First-principles data

Calculations on an isolated pair of neutral V and Hg atoms (lowest electronic state found, spin-unrestricted) with scalar-relativistic r2SCAN yield a ⟨S**2⟩ at r = 2.2 Å of 8.76, a ⟨S**2⟩ at r = 2.4 Å of 8.76 and a ⟨S**2⟩ at r = 2.6 Å of 8.76.
Calculations on the gas-phase dissociative ionization e⁻ + MoO2Cl(OEt) → MoO2(OEt)⁺ + Cl + 2 e⁻ with r2SCAN-D4//ωB97X-D3(BJ) (remark: not checked against measurements) yield a 0 K thermochemical threshold energy of 12.80 eV.